Computed values

Within r2SCAN+U, rhombohedral TlFeF6 (R-3) is found to have a calculated density of 5.58 g/cm³ and a decomposition energy ΔEd (compound minus competing phases) of 25 meV atom⁻¹. orthorhombic Pr2Pd3P4 (C222) was studied in DFT-r2SCAN, where its calculated density equals 7.22 g/cm³, its decomposition energy ΔEd (compound minus competing phases) equals 23 meV atom⁻¹ and its density of states at the Fermi level equals 0.29 per eV per atom. Within DFT-r2SCAN, monoclinic LiCo2Ni8 (C2/m) is found to have a calculated density of 8.49 g/cm³, a decomposition energy ΔEd (compound minus competing phases) of 29 meV atom⁻¹, a cohesive energy of 4.37 eV atom⁻¹ and a density of states at the Fermi level of 0.83 per eV per atom. Li2Cd2O3 (R-3m) was studied in DFT-r2SCAN, where its calculated density equals 6.21 g/cm³, its decomposition energy ΔEd (compound minus competing phases) equals 0 meV atom⁻¹ and its cohesive energy equals 3.54 eV atom⁻¹. Within DFT-r2SCAN, W2C (P-31m) is found to have a calculated density of 16.85 g/cm³, a decomposition energy ΔEd (compound minus competing phases) of 127 meV atom⁻¹, a cohesive energy of 7.84 eV atom⁻¹ and a density of states at the Fermi level of 0.54 per eV per atom. In the lab, W2C (hexagonal) shows a cohesive energy of 8.44 eV per atom (atomization energy from thermochemical data at 298 K). In the lab, W2C (phase not stated) shows a density of 17.3 g/cm³. Within DFT-r2SCAN, orthorhombic MgCoGa (Cmcm) is found to have a calculated density of 5.80 g/cm³, a decomposition energy ΔEd (compound minus competing phases) of -28 meV atom⁻¹, a cohesive energy of 3.30 eV atom⁻¹ and a density of states at the Fermi level of 0.37 per eV per atom. Ca2Rh5B4 (Fmmm) was studied in DFT-r2SCAN, where its calculated density equals 7.08 g/cm³, its decomposition energy ΔEd (compound minus competing phases) equals 4 meV atom⁻¹, its cohesive energy equals 5.80 eV atom⁻¹ and its density of states at the Fermi level equals 0.38 per eV per atom. Within DFT-r2SCAN, tetragonal Ti3Pd2 (I4/mmm) is found to have a calculated density of 7.50 g/cm³, a decomposition energy ΔEd (compound minus competing phases) of 15 meV atom⁻¹, a cohesive energy of 4.93 eV atom⁻¹ and a density of states at the Fermi level of 0.75 per eV per atom. Within DFT-r2SCAN, monoclinic aluminium phosphate (P21) is found to have a calculated density of 2.20 g/cm³, a decomposition energy ΔEd (compound minus competing phases) of 10 meV atom⁻¹ and a cohesive energy of 5.91 eV atom⁻¹. In experiments on AlPO4 (berlinite, P3121), the density is 2.62 g/cm³ (298 K). Within r2SCAN+rVV10, monoclinic Co3PdTe8 (P2/m) is found to have a calculated density of 7.83 g/cm³, a decomposition energy ΔEd (compound minus competing phases) of 35 meV atom⁻¹, a cohesive energy of 3.45 eV atom⁻¹ and a density of states at the Fermi level of 0.54 per eV per atom. Within DFT-r2SCAN, rhombohedral La4Ni3Sn4 (R3) is found to have a calculated density of 7.27 g/cm³, a decomposition energy ΔEd (compound minus competing phases) of 187 meV atom⁻¹, a cohesive energy of 4.40 eV atom⁻¹ and a density of states at the Fermi level of 0.70 per eV per atom. hexagonal Zr5CuSb3 (P63/mcm) was studied in DFT-r2SCAN, where its calculated density equals 7.85 g/cm³, its decomposition energy ΔEd (compound minus competing phases) equals -60 meV atom⁻¹, its cohesive energy equals 5.20 eV atom⁻¹ and its density of states at the Fermi level equals 0.48 per eV per atom. Within r2SCAN+rVV10, monoclinic Y(OH)2Cl (P21/m) is found to have a calculated density of 3.76 g/cm³, a decomposition energy ΔEd (compound minus competing phases) of -57 meV atom⁻¹ and a cohesive energy of 5.03 eV atom⁻¹. tetragonal Pd8In (I4/mmm) was studied in DFT-r2SCAN, where its calculated density equals 11.61 g/cm³, its decomposition energy ΔEd (compound minus competing phases) equals -1 meV atom⁻¹, its cohesive energy equals 4.14 eV atom⁻¹ and its density of states at the Fermi level equals 1.20 per eV per atom. Within DFT-r2SCAN, TlSe-type thallium indium disulfide (I4/mcm) is found to have a calculated density of 6.09 g/cm³ and a cohesive energy of 3.28 eV atom⁻¹. Within DFT-r2SCAN, cubic Na3LaO3 (Pm-3m) is found to have a calculated density of 3.70 g/cm³, a decomposition energy ΔEd (compound minus competing phases) of 28 meV atom⁻¹ and a cohesive energy of 4.45 eV atom⁻¹. Within DFT-r2SCAN, tetragonal Ba2OTe (P4/nmm) is found to have a calculated density of 4.68 g/cm³, a decomposition energy ΔEd (compound minus competing phases) of 231 meV atom⁻¹ and a cohesive energy of 4.55 eV atom⁻¹. Within DFT-r2SCAN, orthorhombic CaIn2Cl4 (Pbam) is found to have a calculated density of 3.16 g/cm³, a decomposition energy ΔEd (compound minus competing phases) of 4 meV atom⁻¹ and a cohesive energy of 3.45 eV atom⁻¹. Within DFT-r2SCAN, orthorhombic BaSr2MgO4 (Cmmm) is found to have a calculated density of 5.18 g/cm³, a decomposition energy ΔEd (compound minus competing phases) of 208 meV atom⁻¹ and a cohesive energy of 5.05 eV atom⁻¹. Within DFT-r2SCAN, rhombohedral Na3Ag8Pb (R3m) is found to have a calculated density of 7.59 g/cm³, a decomposition energy ΔEd (compound minus competing phases) of 31 meV atom⁻¹, a cohesive energy of 2.47 eV atom⁻¹ and a density of states at the Fermi level of 0.27 per eV per atom. rhombohedral GST124 (R3m) was studied in r2SCAN+D4, where its calculated density equals 6.22 g/cm³ and its decomposition energy ΔEd (compound minus competing phases) equals 18 meV atom⁻¹. Measurements on GeSb2Te4 (stable, layered, R-3m) find a density of 6.467 g/cm³ (calculated from lattice parameters). Within revTPSS, Fe3B2 (P4/mbm) is found to have a calculated density of 7.40 g/cm³ and a density of states at the Fermi level of 0.67 per eV per atom. Within r2SCAN+rVV10, orthorhombic Al5As3Se3 (Pmm2) is found to have a calculated density of 3.79 g/cm³, a decomposition energy ΔEd (compound minus competing phases) of 8 meV atom⁻¹ and a cohesive energy of 4.05 eV atom⁻¹. tetragonal CaRu2Ga2B (P4/mmm) was studied in DFT-r2SCAN, where its calculated density equals 6.85 g/cm³, its decomposition energy ΔEd (compound minus competing phases) equals -71 meV atom⁻¹, its cohesive energy equals 4.96 eV atom⁻¹ and its density of states at the Fermi level equals 0.34 per eV per atom.